Computed values

When La2Pd3AuSn2 (P3m1) is calculated with r2SCAN, the volume-normalized absorption cross section of a small nanosphere in water (400–700 nm) is 20 μm²/μm³ and the volume-normalized absorption cross section of a small nanosphere in water (700–1350 nm) is 9.8 μm²/μm³. We ran r2SCAN on Ti5Re4Rh (P4/mmm) and found that its volume-normalized absorption cross section of a small nanosphere in water (400–700 nm) is 11 μm²/μm³ and its volume-normalized absorption cross section of a small nanosphere in water (700–1350 nm) is 5.1 μm²/μm³. When Ta5Ru6Sb (Immm) is calculated with r2SCAN, the volume-normalized absorption cross section of a small nanosphere in water (400–700 nm) is 7.4 μm²/μm³ and the volume-normalized absorption cross section of a small nanosphere in water (700–1350 nm) is 3.1 μm²/μm³. We ran r2SCAN+rVV10 on Ba2NiAs3 (Fmmm) and found that its volume-normalized absorption cross section of a small nanosphere in water (400–700 nm) is 18 μm²/μm³ and its volume-normalized absorption cross section of a small nanosphere in water (700–1350 nm) is 6.8 μm²/μm³. We ran r2SCAN on Ca2IrCuGa (Imm2) and found that its volume-normalized absorption cross section of a small nanosphere in water (400–700 nm) is 21 μm²/μm³ and its volume-normalized absorption cross section of a small nanosphere in water (700–1350 nm) is 7.8 μm²/μm³. We ran r2SCAN on IrPd2Sb6 (P-31m) and found that its volume-normalized absorption cross section of a small nanosphere in water (400–700 nm) is 10 μm²/μm³ and its volume-normalized absorption cross section of a small nanosphere in water (700–1350 nm) is 3.4 μm²/μm³. We ran r2SCAN on SrIrSn5 (P4/mmm) and found that its volume-normalized absorption cross section of a small nanosphere in water (400–700 nm) is 12 μm²/μm³ and its volume-normalized absorption cross section of a small nanosphere in water (700–1350 nm) is 4.3 μm²/μm³. When MgRuGe2 (Cmcm) is calculated with r2SCAN, the volume-normalized absorption cross section of a small nanosphere in water (400–700 nm) is 9.4 μm²/μm³ and the volume-normalized absorption cross section of a small nanosphere in water (700–1350 nm) is 4.7 μm²/μm³. We ran r2SCAN on LaAu8Al4 (I4/mmm) and found that its volume-normalized absorption cross section of a small nanosphere in water (400–700 nm) is 20 μm²/μm³ and its volume-normalized absorption cross section of a small nanosphere in water (700–1350 nm) is 3.7 μm²/μm³. When Sc4Au3Zn (R-3m) is calculated with r2SCAN, the volume-normalized absorption cross section of a small nanosphere in water (400–700 nm) is 23 μm²/μm³ and the volume-normalized absorption cross section of a small nanosphere in water (700–1350 nm) is 9.8 μm²/μm³. We ran r2SCAN on LaMg8Al4 (I4/mmm) and found that its volume-normalized absorption cross section of a small nanosphere in water (400–700 nm) is 9.9 μm²/μm³ and its volume-normalized absorption cross section of a small nanosphere in water (700–1350 nm) is 2.6 μm²/μm³. We ran r2SCAN on A15 Mo3Ga and found that its volume-normalized absorption cross section of a small nanosphere in water (400–700 nm) is 8.8 μm²/μm³ and its volume-normalized absorption cross section of a small nanosphere in water (700–1350 nm) is 3.3 μm²/μm³. When LaRuGa2 (P21/m) is calculated with r2SCAN, the volume-normalized absorption cross section of a small nanosphere in water (400–700 nm) is 13 μm²/μm³ and the volume-normalized absorption cross section of a small nanosphere in water (700–1350 nm) is 4.5 μm²/μm³. We ran r2SCAN+rVV10 on LaMgBi2 (P4/nmm) and found that its volume-normalized absorption cross section of a small nanosphere in water (400–700 nm) is 11 μm²/μm³ and its volume-normalized absorption cross section of a small nanosphere in water (700–1350 nm) is 7.6 μm²/μm³. When La3P2Te (P-3m1) is calculated with r2SCAN+rVV10, the volume-normalized absorption cross section of a small nanosphere in water (400–700 nm) is 7.5 μm²/μm³ and the volume-normalized absorption cross section of a small nanosphere in water (700–1350 nm) is 12 μm²/μm³. We ran r2SCAN on Sr3Al2ZrO9 (P-3m1) and found that its volume-normalized absorption cross section of a small nanosphere in water (400–700 nm) is 3.5 μm²/μm³ and its volume-normalized absorption cross section of a small nanosphere in water (700–1350 nm) is 27 μm²/μm³.